formula & space group & system & method & remark & result \\
\hline
gaseous MoCp(OMe)2⁻ & - & triplet, anion of: (cyclopentadienyl)dimethoxomolybdenum & ωB97X-D3(BJ) & - & minimum Hirshfeld spin population on a single methoxide ligand 0.10; max Hirshfeld ρ$_{spin}$(OMe) over individual ligands 0.11 \\
bare W(110) & - & reaction MoF6 → MoF5* + F* at a full inhibitor layer of butanethiol (bound by BuSH → C4H9* + S* + ½ H2; 2.7 per nm²), 1.48 nm² cell, gas at 10 Pa & transition-state theory on rev-vdW-DF2//r2SCAN+rVV10 & not checked against measurements; a higher saddle may lie on the way; an unconfirmed saddle; its electronic state is in doubt; the inhibitors move aside, over an unknown barrier; with estimated vibrations & activation energy for reaction out of the adsorbed state from the Arrhenius equation at 400 °C 0.21 eV; log10 k$_{fwd}$ (k$_{fwd}$ in s⁻¹, adsorbed reactant) at 400 °C 11.7; log10 of the back-reaction rate constant in s⁻¹ at 400 °C 9.0; log10(r$_{fwd}$ / s⁻¹) per site at 400 °C, reverse reaction neglected 4.1 \\
CH$_{3}$C(CH)CH$_{2}$* → CH$_{3}$C(CH)CH* + H* on Mo(321) & - & - & rev-vdW-DF2 & - & length of the breaking C-H bond in the transition state 1.46 Å; transition-state imaginary-mode wavenumber with immobile slab atoms, sign dropped 805 cm⁻¹; Bader charge on the adsorbate in the transition state (net) -1.35 e; ZPE difference between transition state and initial state -0.15 eV \\
CH$_{3}$CNHC(ads) on Ru(10$\bar{1}$5) & - & - & RPBE//rev-vdW-DF2 & the same calculation in rev-vdW-DF2 missed its lab check & E$_{form}$ (ref. CH$_{4}$(g), NH$_{3}$(g), H$_{2}$(g)) 3.57 eV \\
Ir_5 on α-cristobalite SiO$_{2}$(101) with 4.9 F/nm² & - & most stable configuration found, no reaction with the surface & r2SCAN+rVV10 & this method missed its lab check; rests on an intact structure that is metastable against reacting with the surface & energy to split into supported clusters of 3 and 2 atoms 5.01 eV \\
Ag at the Σ5 (001) twist grain boundary in fcc Cu & - & one solute atom per 0.64 nm² & DFT-PBEsol & the same calculation in r2SCAN missed its lab check & segregation energy at the preferred site with respect to the substitutional position in bulk Cu (negative = exothermic) -0.51 eV \\
gaseous Ta(NtBu)(NEt2) & - & name: (tert-butylimido)(diethylamido)tantalum & ωB97M-V without VV10//ωB97X-D3(BJ) & - & permanent electric dipole moment 2.76 D \\
amorphous phase of InGaZnO$_{4}$ (270 K/ps quench) & - & O atom (bonded to 1 In and 2 Ga; 3.86 Å from the defect) at an O vacancy (charge +2; the missing O was bonded to 1 In and 2 Ga; nearest metals Ga at 2.1 Å, In at 2.2 Å, Ga at 2.4 Å, Zn at 3.0 Å and Ga at 3.0 Å) & HSE06 on r2SCAN geometries & such values missed their lab check; a learned potential made the glass; includes a lasting rearrangement of the glass & ¹⁷O quadrupolar coupling constant C_Q 4.96 MHz \\
amorphous InZnO_x (In/Zn = 1/1) & - & In atom (bonded to 6 O at 2.10 to 2.43 Å), pristine, quenched model 4 & DFT-r2SCAN & such values missed their lab check, which had only other elements; a learned potential made the glass & ¹¹⁵In NMR quadrupolar coupling parameter C_Q -177 MHz; quadrupole asymmetry parameter η 0.73 \\
otherwise H-covered Ge(001)-2×1 & - & reaction Ge2H6(g) → GeH3* + GeH3* (dissociative adsorption; GeH3 goes to the Sn atom and GeH3 to the Ge atom) at the two atoms of one dimer (bare Ge and bare Sn), 2.56 nm² cell & HSE06-D3(BJ)//r2SCAN+rVV10 & r2SCAN+rVV10 missed its lab check on barriers; a lower path may exist; other bonds change too; the product isn't quite the equation's & activation energy of the reverse reaction 1.14 eV \\
O interstitial in amorphous In-Zn-O (In:Zn = 1:5) & - & at a site where it rests at charge 0 as a peroxide ion, with O bonded to In at 2.19 Å, Zn at 2.32 Å, and O bonded to Zn at 1.99 Å, Zn at 2.02 Å, In at 2.34 Å & DFT-r2SCAN & a learned potential made the glass; not checked against measurements, and a related check on crystals missed; the RPA puts such levels lower in energy; one site in one model; includes a lasting rearrangement of the glass & (-2/0) CTL below the CBM 0.81 eV \\
rutile TiO2 & P42/mnm & interstitial N & DFT-HSE06 & - & closest nitrogen–oxygen distance, charge state +3 1.23 Å; closest nitrogen–oxygen distance, charge state -1 1.40 Å; closest nitrogen–titanium distance, charge state -3 1.97 Å \\